Simulation summary

[DFT (r2SCAN)] V_N near the interface of SiO2 and Si3N4, with SiO2 on top, 4.6 Å into the amorphous Si3N4 from interface 1, at a site bonded to 3 Si (remark: one site in one model; shallow levels aren't counted): stable defect charge at E_F − E_V = 0, with E_V that of a-Si3N4 = 1 e, q at E_F = E_CBM of amorphous Si3N4 = -2 e